First-principles data

* Cs2In6Ge3Te14 [P-3m1, #164]: HSE06 calculated minimum direct energy gap 1.42 eV, calculated fundamental gap including spin–orbit effects 1.13 eV, calculated smallest same-k valence-to-conduction gap with SOC 1.26 eV
* Cs2VI2Cl4 [Immm, #71]: r2SCAN+U+rVV10 magnetic moment at the V site 1.03 Bohr magnetons, magnetic moment at the I site -0.03 Bohr magnetons
* CaAg2TiS4 [I-42m]: r²SCAN average Bader charge of Ag 0.43 e, average Bader charge of Ca 1.56 e, average Bader charge of Ti 1.81 e, average Bader charge of S -1.06 e
* Rb2PaTaO6 [P4mm]: r²SCAN ΔE(VB1–VB2) 0.19 eV
* Ba11InAs9 [Iba2, #45]: HSE06 calculated minimum direct energy gap 1.53 eV, calculated fundamental gap including spin–orbit effects 1.48 eV
* ScNb5Ru6 [P2/m, #10]: r²SCAN atomic volume 15.8 Å3/atom
* Ti3Si4 [Cmcm]: r²SCAN E_form -0.58 eV per atom
* CuSnSbS4 [Imma, #74]: r²SCAN atomic volume 21.8 Å3/atom
* Cs3KCu2F9 [P-3m1, #164]: r²SCAN distance to the convex hull 43 meV atom⁻¹, cohesive energy Ec 3.71 eV per atom, mass per unit volume 4.90 g/cc
* Ta4Ga2C [Pbam, #55]: r²SCAN ε″ (interband, 0.5 eV) 40, ε″ (interband, 0.75 eV) 33, ε″ (interband, 1 eV) 22, ε″ (interband, 1.25 eV) 20, ε″ (interband, 1.5 eV) 21, ε″ (interband, 2 eV) 20
* La2AsSe [R-3m]: r2SCAN+rVV10 ε″ (interband, 0.5 eV) 1.5, ε″ (interband, 0.75 eV) 0.67, ε″ (interband, 1 eV) 0.28, ε″ (interband, 1.25 eV) 0.18, ε″ (interband, 1.5 eV) 0.22, ε″ (interband, 2 eV) 1.0
* Ni2NbBO6 [Pnma, #62]: r2SCAN+U C11 328 GPa, C12 126 GPa, C13 149 GPa, C22 288 GPa, C23 127 GPa, C33 330 GPa
* CaSc2SiN4 [Cmcm, #63]: r²SCAN minimum silicon–nitrogen bond distance d_min 1.70 Å, minimum scandium–nitrogen bond distance d_min 2.13 Å, minimum calcium–nitrogen bond distance d_min 2.55 Å
* CaRu2B6 [Immm, #71]: r²SCAN ρλ product along the least favorable axis 19.4 ×10⁻¹⁶ Ω m²
* Zr4AlSi [I422]: r²SCAN 4d-projected electron count per Zr site in the occupied bands 3.1, band center ε_4d − EF of occupied Zr states -1.19 eV, 3p-projected electron count per Al site in the occupied bands 2.4, band center ε_3p − EF of occupied Al states -2.06 eV, 3p-projected electron count per Si site in the occupied bands 3.1, band center ε_3p − EF of occupied Si states -2.61 eV
* Tl2ScGaI6 [R3, #146]: r2SCAN+rVV10 atomic volume 39.9 Å3/atom
* monoclinic niobium oxyphosphate [P21/c, #14]: r²SCAN mh* along b 2.6 m₀, valence-band hole effective mass at an angle of 11° to the reciprocal axis c* 4.6 m₀, hole mass 11° off the a-axis 30 m₀
* Sc2PdSi [P21/m, #11]: r²SCAN C11 184 GPa, C12 81.4 GPa, C13 60.5 GPa, C22 179 GPa, C23 82.3 GPa, C33 131 GPa
* TlScSe2 [P63/mmc, #194]: r2SCAN+rVV10 shifted to the HSE06 gap refractive index at 589 nm (E ⊥ c) 3.16, refractive index for 589 nm light polarised parallel to the c-axis 3.32
* ZnNi2O4 [I41/amd]: r2SCAN+U dE_g/dP 0.7 meV/GPa, calculated volume deformation potential of the band gap aV -0.13 eV, calculated rate of change of the minimum vertical gap with the natural logarithm of volume -0.42 eV, volume dependence of the magnetic moment, ∂ln m/∂ln V 1.06, K 182 GPa
* Bi2PdIrO8 [P2/m, #10]: r²SCAN density of states at the Fermi level with spin-orbit coupling 0.28 per eV per atom
* CaLa2HfO6 [R3, #146]: r²SCAN E_form -3.66 eV per atom
* Li2AgThCl8 [P-1, #2]: r2SCAN+rVV10 calculated energy gap 0.62 eV
* Y2Zn2Sn [Cmmm, #65]: r²SCAN PDOS(EF) of yttrium 4d orbitals per eV per atom of Y 1.19, PDOS(EF) of zinc 3d orbitals per eV per atom of Zn 0.019, PDOS(EF) of tin 5s orbitals per eV per atom of Sn 0.016, PDOS(EF) of tin 5p orbitals per eV per atom of Sn 0.32
* Zr2Se2BrCl [Pmm2, #25]: HSE06 calculated energy gap 0.00 eV
* C44H28LiN4 [P-1, #2]: r2SCAN+rVV10 effective electron mass at 15° to the ab-plane normal 8.4 m₀, effective mass of electrons at an angle of 28° to the normal of the (100) plane 20 m₀
* Sr2NiRhIn4 [Amm2, #38]: r²SCAN E_form -0.51 eV per atom
* Hf2PdZn2 [P4/mbm, #127]: r²SCAN density of states at the Fermi level with spin-orbit coupling 0.58 per eV per atom
* Ba8IrPt2Ag [P2/m, #10]: r²SCAN average Bader charge of Ba 0.92 e, average Bader charge of Ir -2.15 e, average Bader charge of Pt -1.87 e, average Bader charge of Ag -1.48 e
* sodium magnesium phosphate [Pnma, #62]: r²SCAN electron mass parallel to the b-axis 0.48 m₀, electron mass parallel to the a-axis 0.49 m₀, conduction-band effective mass along c 0.50 m₀
* C6H7BrO4 [P21]: HSE06 calculated minimum direct energy gap 5.50 eV, calculated fundamental gap including spin–orbit effects 5.36 eV
* RuIr3Ga4 [Pmmm]: r²SCAN ε″ (interband, 3 eV) 13, ε″ (interband, 5 eV) 7.0